Calculated properties

Calculations on the decomposition of CH3CH2I* into C2H5* and I* over Ru(0001) with MeCp preadsorbed at 1.9 × 10¹⁴ cm⁻² (slab cell with a surface area of 1.59 nm²) with optB88-vdW//rev-vdW-DF2 (remark: the same calculation in rev-vdW-DF2 missed its lab check on clean surfaces' barriers; the clean surface's cell may differ in width; further bonds break past the saddle) yield a TS energy shift, covered minus clean surface, gas-referenced of 0.17 eV.
With r²SCAN+rVV10//rev-vdW-DF2, we obtain for the surface step Ir(chd)* + O* → Ir(cyclo[CH2CHCHCHCHCH])* + OH* on the Ir(100) surface (chd: 1,3-cyclohexadiene) (remark: this method puts whole depositions too far uphill) a ΔEr (each adsorbed species calculated separately) of -0.54 eV.
With harmonic transition-state theory on rev-vdW-DF2, we obtain for MoCl4* dissociation into MoCl3* and Cl* on the Si-terminated (112) surface of tetragonal MoSi2 with 5.6 preadsorbed I atoms per nm² (slab cell with a surface area of 1.24 nm²) (remark: this method missed its lab check on clean surfaces' barriers; the surface itself rearranges; the layer rearranges into a higher form than its reference, and a lower one may exist; the barrier may be too high, as the path starts above the reactants' lowest state; the saddle has no imaginary mode on a rigid slab; the search may have missed a lower arrangement of the layer; may be too fast, as any rise to the separated fragments isn't counted) a decadic logarithm of the forward rate coefficient in s⁻¹ at 200 °C of 4.7, a decadic logarithm of the forward rate coefficient in s⁻¹ at 300 °C of 5.9 and a decadic logarithm of the forward rate coefficient in s⁻¹ at 400 °C of 6.8.
With r²SCAN+rVV10, we obtain for the reaction O-H* + O-Zr(C5H5)(NMe2)2* → (O)2Zr(C5H5)(NMe2)* + HNMe2 (later ligand exchange; following O-H* + ZrCp(NMe2)3 → O-Zr(C5H5)(NMe2)2* + HNMe2; the grafted Zr is bonded to one O and one OH of the surface) on hexagonal La2O3(0001) hydroxylated to 10.0 OH/nm² (in-plane supercell area 1.20 nm²) (remark: may be largely strain; other bonds change too) a d(Zr-O) of the new bond, product of 2.02 Å.
With LAK on r²SCAN geometries, we obtain for an In atom (bonded to 5 O at 2.00 to 2.39 Å) in amorphous In-Ga-Zn-O (In:Ga:Zn = 5:1:6) (quenched, defect-free, sample ID 7) (remark: such values missed their lab check, which had only other elements; a learned potential made the glass; the sign means little, as η is near 1) a ¹¹⁵In NQCC (C_Q) of -393 MHz.
With DFT (r2SCAN), we obtain for interstitial silicon near the interface of SiO2 on Si3N4 (located 2.4 Å from interface 1 within a-Si3N4, at q = +2 bonded to 2 N + 1 O + 1 Si, at q = -2 bonded to 2 N + 1 Si) (remark: one site in one model; includes a wider rearrangement of the stack; the defect moves or rebonds away from this site; the same calculation in HSE06 missed its lab check) an effective U for charge state +1 of 0.85 eV.
Calculations on SiH2CH3* on Si-terminated NiSi2(111) precovered by CH3* at 5.2 nm⁻² (slab cell with a surface area of 1.15 nm²) with rev-vdW-DF2 (remark: this method missed its lab check on clean surfaces) yield a ΔE_form with CH4, SiH4 and H2 gases as the energy reference of -0.22 eV and a change in E_ads with respect to the pristine surface (positive = less strongly bound) of 0.27 eV.
Calculations on Au_Nb substitutional defect in amorphous Ni60Nb40 (average over sites) with DFT (r2SCAN) (remark: not checked against measurements; a learned potential made the glass; only 2 sites gave a value) yield a substitutional energy with respect to bulk gold and bulk niobium of 0.14 eV.